DFT results

With r²SCAN, we obtain for neutral interstitial Ar in calcium manganese fluoride CaMnF<sub>6</sub> (P312) (24-atom cell) a largest shift of a host atom of 0.829 Å.

Calculations on a neutral Pd vacancy in Pd-Cu-In compound PdCuIn<sub>4</sub> (I422) (24-atom cell) with r²SCAN yield a mean outward shift of the defect site's first shell of neighbours of -0.062 Å and a largest shift of a host atom of 0.067 Å.

With HSE06, we obtain for a (11-20)-oriented surface of yttrium nickel zinc oxide Y<sub>2</sub>NiZnO<sub>6</sub> (R-3) (10.9 Å film) an ionization potential of 7.31 eV.

Calculations on a (11-20)-oriented surface of barium tin telluride Ba<sub>2</sub>SnTe<sub>3</sub> (P-3m1) (9.5 Å film) with HSE06 yield a calculated band gap of 2.01 eV.

Calculations on a (100) film of FePt2Ni8 (about 12 Å thick (on the ordered crystal's own axes), with Pd for the outermost Pt) with PBEsol yield a work function of 4.66 eV.

Calculations on wurtzite-stannite CdCu<sub>2</sub>S<sub>4</sub>Si with DD-RSH-CAM yield a calculated widest gap near the Fermi level of 2.957 eV and a calculated gap between filled and empty levels of 2.957 eV. In the lab, CdCu2S4Si (Pmn21) shows a band gap of 2.45 eV (orthorhombic).

With EAM (force field), we obtain for the Ta-W compound Ta<sub>5</sub>W<sub>2</sub> (R-3m) a lowest optical phonon at the zone centre (negative if imaginary) of 98.18 cm⁻¹.

Calculations on Mn2Fe2Pd3 (Imm2) with PBEsol (remark: doubtful) yield a volume of 12.7 Å³/atom.

With PET-OMat-S (machine-learned potential), we obtain for Al<sub>2</sub>Se<sub>4</sub>Te (I4/m) a shear modulus (Hill average) of 20.16 GPa, a Young's modulus (Hill average) of 43.54 GPa, an elastic constant C11 of 40.53 GPa, an elastic constant C12 of -10.58 GPa, an elastic constant C13 of 11.78 GPa and an elastic constant C33 of 70.53 GPa.

Calculations on a neutral Cd vacancy in CdGeIn<sub>2</sub>O<sub>6</sub> (R3) (40-atom cell) with r²SCAN yield a mean outward shift of the defect site's first shell of neighbours of 0.075 Å and a largest shift of a host atom of 0.203 Å.

With HSE06, we obtain for a Zn dopant on a Mg site in strontium magnesium iridium germanide Sr<sub>2</sub>MgIr<sub>4</sub>Ge<sub>3</sub> (P-4m2) (1 in 4) a density of states within about 0.4 eV of the Fermi level of 0.294 states/eV per atom.

With PBEsol, we obtain for a (0001)-oriented surface of lanthanum palladium boride La<sub>2</sub>Pd<sub>6</sub>B (P-3m1) (10.6 Å film) a work function of 3.80 eV.

Calculations on CdZn4Se3Te2 (Imm2) with PBEsol yield a hole mass (harmonic mean over directions) of 0.182 m_e, a shear modulus (Hill average) of 22.92 GPa, a Young's modulus (Hill average) of 60.49 GPa, a Poisson's ratio (Hill average) of 0.320 and a longitudinal speed of sound in a polycrystal of 3.929 km/s.

With optB88-vdW, we obtain for a sheet of HfSbSe4 (C2/m) (1 layer) (remark: doubtful) a work function of 6.07 eV.

With rev-vdW-DF2, we obtain for F<sub>2</sub>O<sub>6</sub>P<sub>2</sub>Sn (P-3) a formation energy of -2.29 eV/atom.

With PBEsol+DMFT, we obtain for a Ti dopant on a Hf site in cobalt hafnium silicide Co<sub>2</sub>HfSi<sub>2</sub> (I4/mmm) (1 in 5) a largest lasting moment of a d shell in the paramagnet of 0.175 μB and a largest instantaneous moment of a d shell of 1.625 μB.